Simulation summary

Zn2CoIr in P4/mmm by TASK → average DOS within approximately ±0.2 eV of the Fermi level 0.517 states/eV per atom, mean Fermi velocity ⟨vF⟩ 5.025 10⁵ m/s, electron spin polarization in an energy window around EF -29.28 %, largest atomic spin magnetic moment 1.737 μ_B
Ag2Co4TaTi in P-4m2 by DFT (r2SCAN) (remark: doubtful: the cells may be in different spin or electronic states, so their differences needn't come from the stated change) → average DOS within approximately ±0.2 eV of the Fermi level 0.430 states/eV per atom, electron spin polarization in an energy window around EF -73.90 %, largest atomic spin magnetic moment 0.869 μ_B
V6C3N in R3 by SCAN → average DOS within approximately ±0.2 eV of the Fermi level 0.629 states/eV per atom
FeS in P63/mmc, on the lattice of VS by r2SCAN+rVV10 → average DOS within approximately ±0.2 eV of the Fermi level 0.828 states/eV per atom, mean Fermi velocity ⟨vF⟩ 3.107 10⁵ m/s, electron spin polarization in an energy window around EF -19.11 %, largest atomic spin magnetic moment 3.129 μ_B; vs measured: unstrained FeS (NiAs type, P63/mmc): ordered moment 4 μB (for Fe)
β′-AlNi2Ti, +1.6% biaxial strain in the (001) plane, other dimensions held by DFT (r2SCAN) → average DOS within approximately ±0.2 eV of the Fermi level 0.830 states/eV per atom, mean Fermi velocity ⟨vF⟩ 3.119 10⁵ m/s, strain energy per atom 7.057 meV per atom, average of the two in-plane principal stresses (tension taken as positive) 5.828 GPa
Ti3Ta2C2N3 in P3m1 by vdW-DF3-opt2 → average DOS within approximately ±0.2 eV of the Fermi level 0.810 states/eV per atom
V2NbGe6 in C222, -0.75% biaxial strain in the (010) plane by DFT (r2SCAN) → average DOS within approximately ±0.2 eV of the Fermi level 0.509 states/eV per atom, strain energy per atom 2.128 meV per atom, average of the two in-plane principal stresses (tension taken as positive) -2.857 GPa
Zr4N3 in Cmmm, on the lattice of Ti4N3 by DFT (PBEsol) → average DOS within approximately ±0.2 eV of the Fermi level 0.379 states/eV per atom
B2 TiNi, at 16 GPa by r2SCAN-L → average DOS within approximately ±0.2 eV of the Fermi level 1.285 states/eV per atom, mean Fermi velocity ⟨vF⟩ 3.609 10⁵ m/s
Rh2Nb in Fd-3m, on the lattice of NbCo2 by DFT (PBEsol) → average DOS within approximately ±0.2 eV of the Fermi level 1.127 states/eV per atom, VRH shear modulus G 232.3 GPa, modulus of elasticity (Hill average) 621.7 GPa, C11 869.5 GPa, C12 524.6 GPa, C44 283.6 GPa
P2S2Te in I4/mmm by DFT-LDA → average DOS within approximately ±0.2 eV of the Fermi level 0.443 states/eV per atom
AlCuAgPt in Pmmm, -1.6% biaxial strain in the (001) plane by DFT-LDA → average DOS within approximately ±0.2 eV of the Fermi level 0.348 states/eV per atom, mean Fermi velocity ⟨vF⟩ 7.500 10⁵ m/s, strain energy per atom 5.884 meV per atom, average of the two in-plane principal stresses (tension taken as positive) -4.522 GPa
Au2In2SnSb in R3m by r2SCAN+rVV10 → average DOS within approximately ±0.2 eV of the Fermi level 0.296 states/eV per atom
InAuPd in I4mm, -0.75% uniaxial strain along [001] by DFT-LDA → average DOS within approximately ±0.2 eV of the Fermi level 0.362 states/eV per atom, mean Fermi velocity ⟨vF⟩ 10.37 10⁵ m/s
Rh4AlHf5 in P4/mmm, at 4.5 GPa by BEEF-vdW → average DOS within approximately ±0.2 eV of the Fermi level 0.791 states/eV per atom
Mn4Sr2Si3Ge in Amm2, at 6 GPa by DFT (PBEsol) → average DOS within approximately ±0.2 eV of the Fermi level 0.621 states/eV per atom, electron spin polarization in an energy window around EF -29.40 %, largest atomic spin magnetic moment 1.907 μ_B